Within PBE, AlOF (space group Pnma, #62) is found to have a density of 3.28 g/cm³, an energy above competing phases of 60 meV/atom and a cohesive energy of 5.73 eV/atom.
Within r2SCAN, zirconium rhenium silicide (ZrReSi) (space group P6̄2m, #189) is found to have a density of 10.56 g/cm³, a cohesive energy of 6.80 eV/atom and a states at Fermi level of 0.25 per eV per atom.
lithium scandium cobalt silicide (LiSc₂CoSi₂) (space group P6̄2m, #189) was studied in r2SCAN, where its density equals 3.68 g/cm³, its energy above competing phases equals 29 meV/atom, its cohesive energy equals 4.61 eV/atom and its states at Fermi level equals 0.40 per eV per atom.
intermetallic Ni₈Sn (space group I4/mmm, #139) was studied in r2SCAN, where its density equals 9.47 g/cm³, its energy above competing phases equals 54 meV/atom, its cohesive energy equals 4.50 eV/atom and its states at Fermi level equals 1.03 per eV per atom.
Within r2SCAN, strontium ruthenium tin fluoride (SrRuSnF) (space group P4/nmm, #129) is found to have a density of 6.48 g/cm³, an energy above competing phases of 158 meV/atom, a cohesive energy of 4.72 eV/atom and a states at Fermi level of 0.27 per eV per atom.
Within r2SCAN, intermetallic Ta₅NiAl₂ (space group I4/mcm, #140) is found to have a density of 12.93 g/cm³, an energy above competing phases of 76 meV/atom, a cohesive energy of 6.69 eV/atom and a states at Fermi level of 0.66 per eV per atom.
Within r2SCAN+rVV10, Bi₂Th₃O₇Se₂ (space group R3̄m, #166) is found to have a density of 9.03 g/cm³, an energy above competing phases of 28 meV/atom and a cohesive energy of 6.52 eV/atom.
Sr2BC2N2(CN) (space group P-1) was studied in r2SCAN, where its density equals 2.95 g/cm³ and its cohesive energy equals 5.63 eV/atom.
Within r2SCAN, ScMn2Ga3 (space group P4/mmm) is found to have a density of 6.46 g/cm³, an energy above competing phases of 69 meV/atom, a cohesive energy of 3.50 eV/atom and a states at Fermi level of 0.42 per eV per atom.
Within r2SCAN, lead beryllium oxide (PbBe₃O₄) (space group P6̄2c, #190) is found to have a density of 5.98 g/cm³, an energy above competing phases of 120 meV/atom and a cohesive energy of 5.62 eV/atom.
Within r2SCAN, Gd2MgGe2 (space group P4/mbm) is found to have a density of 7.00 g/cm³, a cohesive energy of 4.34 eV/atom and a states at Fermi level of 0.25 per eV per atom.
As measured, FeBe2 (P63/mmc) has a density of 4.632 g/cm³ (X-ray density). C14 FeBe2 (space group P63/mmc) (no spin) was studied in r2SCAN, where its density equals 5.06 g/cm³, its cohesive energy equals 4.09 eV/atom and its states at Fermi level equals 1.097 per eV per atom.
sodium silver arsenide (Na₅AgAs₂) (space group Pmmn, #59) was studied in r2SCAN, where its density equals 3.35 g/cm³, its energy above competing phases equals 44 meV/atom and its cohesive energy equals 2.22 eV/atom.
Within r2SCAN, MnCo3N (space group Pm-3m) is found to have a density of 7.76 g/cm³, an energy above competing phases of 86 meV/atom, a cohesive energy of 4.59 eV/atom and a states at Fermi level of 0.22 per eV per atom.
Within r2SCAN, potassium silver tantalum sulfide (KAg₂TaS₄) (space group I4̄2m, #121) is found to have a density of 4.67 g/cm³, an energy above competing phases of 30 meV/atom and a cohesive energy of 4.16 eV/atom.
dittmarite-type KNiPO₄·H₂O was studied in r2SCAN, where its density equals 3.27 g/cm³, its energy above competing phases equals -14 meV/atom and its cohesive energy equals 4.60 eV/atom.
Experiment gives KBr (Fm-3m) a cohesive energy of 3.05 eV per atom. Experiment gives KBr (NaCl type, Fm-3m) a density of 2.75 g/cm³ (293 K, X-ray). KBr (space group P63/mmc) was studied in PBE, where its density equals 2.61 g/cm³ and its cohesive energy equals 2.86 eV/atom.
lanthanum iron oxide (La₄Fe₃O₁₂) (space group P2/m, #10) was studied in r2SCAN+U, where its density equals 6.47 g/cm³, its energy above competing phases equals 54 meV/atom and its states at Fermi level equals 0.03 per eV per atom.
Within r2SCAN+U, magnesium iron ruthenium oxide (Mg₂FeRuO₆) (space group R3, #146) is found to have a density of 4.82 g/cm³ and an energy above competing phases of 15 meV/atom.
Within r2SCAN, scandium copper germanide (ScCuGe) (space group P6̄2m, #189) is found to have a density of 6.23 g/cm³, an energy above competing phases of -62 meV/atom, a cohesive energy of 4.64 eV/atom and a states at Fermi level of 0.15 per eV per atom.
vanadium tungsten gallium carbide (V₄WGaC₄) (space group P6̄m2, #187) (without spin polarization) was studied in r2SCAN, where its density equals 8.05 g/cm³, its cohesive energy equals 6.51 eV/atom and its states at Fermi level equals 0.332 per eV per atom.
sodium tungsten oxide (Na₄WO₅) (space group C2/m, #12) was studied in PBE, where its density equals 4.75 g/cm³ and its cohesive energy equals 4.81 eV/atom.
Experiment gives BaCO3 (Pnma) a density of 4.3 g/cm³ (synthetic). BaCO₃ (space group P2₁3, #198) was studied in PBE, where its density equals 4.06 g/cm³, its energy above competing phases equals 63 meV/atom and its cohesive energy equals 6.05 eV/atom.
Within r2SCAN, ScAu2Ga (space group Fm-3m) is found to have a density of 11.93 g/cm³, a cohesive energy of 4.06 eV/atom and a states at Fermi level of 0.41 per eV per atom.
Within r2SCAN, W2OsB2 (space group Cmmm) (no spin) is found to have a density of 17.09 g/cm³, a cohesive energy of 7.46 eV/atom and a states at Fermi level of 0.501 per eV per atom.
When LiBO2 (P21/c) is measured, the density is 2.18 g/cm³. Within r2SCAN, LiBO2 (space group P41212) is found to have a density of 2.85 g/cm³, an energy above competing phases of 19 meV/atom and a cohesive energy of 5.91 eV/atom.
In the lab, Cr3C2 (Pnma) shows a density of 6.68 g/cm³ (orthorhombic, theoretical density) and a cohesive energy of 5.67 eV per atom (orthorhombic, atomization energy from thermochemical data at 298 K). Cr3C2 (space group Pnma) was studied in PBE, where its density equals 6.83 g/cm³, its energy above competing phases equals -20 meV/atom, its cohesive energy equals 5.73 eV/atom and its states at Fermi level equals 0.77 per eV per atom.
Within r2SCAN, LiMn2F6 (space group P42/mnm) is found to have a density of 3.75 g/cm³, an energy above competing phases of 3 meV/atom, a cohesive energy of 4.43 eV/atom and a states at Fermi level of 0.19 per eV per atom.
intermetallic ScCo₄Pd (space group P6₃mc, #186) was studied in r2SCAN, where its density equals 8.22 g/cm³, its energy above competing phases equals 77 meV/atom, its cohesive energy equals 4.73 eV/atom and its states at Fermi level equals 0.65 per eV per atom.
Li2CdSb (space group Fm-3m) was studied in r2SCAN, where its density equals 5.32 g/cm³, its cohesive energy equals 2.13 eV/atom and its states at Fermi level equals 0.24 per eV per atom.
Within r2SCAN, TlFeSe2 (space group Pna21) is found to have a density of 6.08 g/cm³, an energy above competing phases of 59 meV/atom and a cohesive energy of 3.38 eV/atom.
rubidium copper telluride (RbCuTe₄) (space group P2₁2₁2₁, #19) was studied in r2SCAN+rVV10, where its density equals 5.55 g/cm³, its energy above competing phases equals 4 meV/atom and its cohesive energy equals 2.87 eV/atom.